Simulation summary

* CuSiO3 [Pmma]: MVS (remark: not the ground state) largest on-site spin moment 0.664 μB
* RbSrCl2Br [P4/mbm], (101) surface, 9.4 Å film: LDA ionisation energy 6.8 eV
* Rb$_{2}$Sb$_{2}$Al$_{2}$O$_{7}$ [P-3m1], F-on-O substitution (5-fold site), substituted fraction x = 1/14: optB86b-vdW (remark: doubtful: it includes the strain energy of another functional's geometry) substitutional energy 0.1 eV
* InGa$_{5}$Te$_{4}$S$_{2}$ [Cm], sheet, 2 monolayers: rVV10 (remark: doubtful) electron affinity (EA) 4.5 eV
* Pb$_{2}$SnS$_{2}$Se [P1], Cl-on-Se substitution (next to 3 Pb and 3 Sn), substituted fraction x = 1/6: LDA (remark: doubtful: it includes the strain energy of another functional's geometry) substitutional energy -0.5 eV
* La$_{2}$IrGe$_{3}$ [Fmmm], Pd-on-Ir substitution, substituted fraction x = 1/4: HSE06 substitutional energy -0.5 eV
* TiIr2Ga [I4/mmm], (100) surface, 6.1 Å film: HSE06 calculated E$_{g}$ 0.0 eV
* TiRuIrAl(110) surface [F-43m], 12.8 Å thick: r²SCAN mean NN distance 2.577 Å, film thickness measured between the outermost atomic centers 10.94 Å, shortest nearest-neighbor distance 2.491 Å
* VCrMnGe [F-43m]: PBEsol+DMFT long-time d-shell moment in the paramagnet (maximum over sites) 0.822 μB, max. instantaneous d moment 2.139 μB
* La$_{2}$H$_{5}$(110) surface [I4$_{1}$/amd], 9.7 Å thick: r²SCAN calculated E$_{g}$ 0.0 eV
* Na$_{2}$ScAgF$_{6}$ [R3], neutral vacancy on the Na sublattice (site 2 of 2), 30-atom host supercell: r²SCAN average outward movement of the atoms coordinating the defect site 0.196 Å, maximum host-atom displacement Δr$_{max}$ 0.483 Å
* AgCu$_{3}$Zn$_{4}$ [P4/mmm], Au-on-Cu substitution (site 3 of 3), substituted fraction x = 1/12: r²SCAN+D3(BJ)-ATM (remark: doubtful: it includes the strain energy of another functional's geometry) substitutional energy -0.1 eV
* Cs$_{2}$SnHgBr$_{6}$ [Fm-3m], Sb-on-Sn substitution, substituted fraction x = 1/4: r²SCAN (remark: doubtful: the k-mesh, or the interpolation on it, may be too coarse) lattice volume change on a per-atom basis 1.001 %
* Y$_{6}$AsSe$_{5}$ [C2/m]: PBEsol electronic DOS in a window of about ±0.4 eV centered on the Fermi energy 0.447 states/eV per atom
* Na3InCl6 [R3], Hg substituting for Na (site 3 of 3), 1 in 9: HSE06 calculated widest gap in the density of states around E$_{F}$ 2.170 eV, calculated energy separation between the highest filled and lowest empty states 0.956 eV, total spin moment per cell 0.995 μB, largest on-site spin moment 0.466 μB
* HfNbCN(11-20) surface [P3m1], 6.2 Å thick: r²SCAN+SOC work function 4.0 eV